rhombohedral Rh₃Tl₂S₂ (R-3m), r2SCAN structure; LAK + Boltzmann transport with a constant mean free path (remark: the same calculation in r2SCAN missed its lab check); 295 K Hall concentration (unsigned, from the mean Hall coefficient) 1.28 ×10²² cm⁻³; μ_H(295 K) per nm of mean free path 2.50 cm²/(V s)
amorphous InGaZnO4, O atom (neighbours Ga at 1.86 Å (which has 4 O), Zn at 2.02 Å (4 O), In at 2.19 Å (5 O), In at 2.26 Å (6 O); 2.57 Å from the defect) at an O vacancy (charge 0; the missing O was bonded to 2 In, 1 Ga and 1 Zn; nearest metals In at 2.1 Å, Zn at 2.2 Å, In at 2.3 Å, Ga at 2.4 Å and Zn at 3.3 Å), 1 eV broadening, energy scale calibrated to ZnO's measured peak; LAK with a full core hole on r²SCAN geometries (remark: not checked against measurements; a learned potential made the glass); O K-edge absorption intensity at the top of peak 1 of 3 (as a cross section) 0.94 Mb; σ_abs at O K-edge peak 2 of 3 1.01 Mb; absolute height of the 3rd of 3 oxygen K-edge absorption peaks 0.64 Mb
product complex (PC) of NH₃(g) + Si(OCH₃)(OSiH₃)₃(g) → Si(OH)(OSiH₃)₃(g) + CH₃NH₂(g), singlet; second reactant: a molecular model of a methoxy group; surface modeled: silica; ωB97X-D3(BJ); ΔS with respect to the free reactants at 298 K and 1 bar -155.7 J/(mol K); sum of Hirshfeld atomic charges Σq over the fragment from reactant 1 0.20 e
amorphous Ga-Zn oxide (Ga:Zn = 2:1), Ga atom (bonded to 4 O at 1.82 to 1.93 Å) (the higher in coupling of 2 such), defect-free, quenched sample 2; DFT-r2SCAN (remark: such values missed their lab check; a learned potential made the glass); ⁷¹Ga quadrupole coupling C_Q (eQV_zz/h) 25.3 MHz; quadrupolar asymmetry 0.45
free-standing (101) slab of tetragonal (P42/nmc) Hf₀.₅Zr₀.₅O₂ with 5 cation layers, indexed on a 3.6 × 3.6 × 5.2 Å cell, Hf and Zr in alternate planes, with 2 × (O replaced by NH) on each face per 45 Å² cell; r²SCAN+rVV10 (remark: not checked against measurements; sensitive to the arrangement of H); interlayer spacing between cation layers 1 and 2 (numbered from the surface with the higher vacuum level) 2.905 Å; interlayer spacing between cation layers 2 and 3 (numbered from the surface with the higher vacuum level) 2.936 Å; interlayer spacing between cation layers 3 and 4 (numbered from the surface with the higher vacuum level) 2.937 Å; interlayer spacing between cation layers 4 and 5 (numbered from the surface with the higher vacuum level) 2.902 Å
amorphous In-Ga-Zn-O (In:Ga:Zn = 2:1:1), O atom (bonded to 2 In and 1 Ga; 2.81 Å from the defect) at interstitial H (charge +1; as a hydroxyl; nearest metals Zn at 2.5 Å, In at 2.5 Å, In at 2.6 Å, Ga at 2.7 Å and In at 3.1 Å); HSE06 on r²SCAN geometries (remark: such values missed their lab check; a learned potential made the glass); ¹⁷O quadrupolar coupling constant C_Q 6.01 MHz
monoclinic HfO2 (P21/c), interstitial Mo, charge -1, spin 1/2, about C1 symmetry, nucleus: O with 3 Hf at 2.12 to 2.14 Å and 1 Mo at 2.14 Å, 2.14 Å from the atom with the most spin; DFT-HSE06; isotropic ¹⁷O HFCC -5.30 MHz; oxygen-17 anisotropic hyperfine constant b, defined by A∥ = a + 2b -6.09 MHz; eQV_zz/h at the ¹⁷O nucleus -1.87 MHz; η_EFG 0.56; Voronoi atomic spin population ρ 0.043 electrons; PAW-sphere s spin population of the atom 0.001 electrons
an isolated pair of neutral Cr and Zn atoms, lowest electronic state found, relative to the separate atoms; scalar-relativistic CCSD(T) (remark: not checked against measurements; less sure, as one determinant describes the pair poorly); V(r = 1.2 Å) 38.21 eV
α-quartz SiO₂ (P3₂21), Cd incorporated on the Si sublattice, in its lowest form at each charge; HSEsol (remark: a doubtful state; depends on the cell's size; not checked against measurements); pressure coefficient of ε(0/-1) − E_V 181 meV/GPa; linear pressure coefficient of E_CBM − ε(0/-1) -77 meV/GPa
porous organosilicate glass (SiCOH) with two methyl groups to three Si (modelled as Si27C18O45H54), reaction Si-O + HF → Si-F + H-O of one molecule with one Si-O bond, lowest found in a search over such bonds; r²SCAN+rVV10 (remark: this method missed its lab check on reaction energies; the glass is a bond-switching model); ΔE_r with respect to the isolated gas molecule and the empty glass host (exothermic if < 0) -0.67 eV
isolated Ar⁰–Sb⁰ atom pair, lowest electronic state found, classical scattering by the repulsive part of the potential, Ar striking Sb at rest, by laboratory energy; scalar-relativistic r²SCAN (remark: not checked against measurements); S_n(E = 133 eV) 233 eV Å²; S_n(E = 398 eV) 408 eV Å²; S_n(E = 1328 eV) 692 eV Å²; S_n(E = 3984 eV) 1010 eV Å²
TiN(111) slab capped by a complete O plane in place of the next N plane, with one O–H bond per three capping O atoms, B atom (bonded to 3 F, and to O of the surface) of intact adsorbed BF3, coverage 1.08 per nm²; r²SCAN+rVV10 (remark: an idealized termination); B–F bond length 1.39 Å; adsorbate–substrate bond distance d(B–O) 1.52 Å; height above the topmost non-hydrogen atom of the adsorbate-free surface 1.5 Å
otherwise H-covered Ge(110), band of the rock of GeH3 bonded to Ge (2 modes per cell) at the reacting site before the step GeH3* → GeH* + H2(g) (at two bonded surface atoms (Ge-GeH3 and Ge-H)), 1.4 nm² cell; r²SCAN+rVV10 (remark: not checked against measurements; this method's intensities are noisy on Si and Ge, and weak ones by twofold or more); infrared intensity I_⊥ (per cell, field perpendicular to the surface plane) 1.7 km/mol
clean AlN(10-10) slab, Si atom (in C3H9Si; bonded to 3 C, and to N of the surface) of reacted SiMe3Cl (split into C3H9Si (on Al and N) and Cl (on Al)), coverage 1.08 per nm²; r²SCAN on r²SCAN+rVV10 geometries (remark: other products may be lower); ground-state Bader charge of Si 2.82 e; q_Bader(Si) with the core hole (hole charge included) 1.97 e; adsorbate Bader electron gain in the core-hole state (overstates charge transfer) 0.38
MoOCl4 adsorbed on Mo(110) precovered with 10.7 NH per nm², 1.12 nm² cell; rev-vdW-DF2 (remark: the layer rearranges into a higher form than its reference, and a lower one may exist); q_ads (Bader) -1.84 e; adsorbate-induced work function change 2.08 eV; harmonic ν_max of the adsorbate 528 cm-1
loss of one H atom from adsorbed CH₃C to the Pt(111) surface, leaving CH₂C* and H*; RPBE//rev-vdW-DF2 (remark: not checked against measurements); Δ_rE for separately adsorbed species 0.59 eV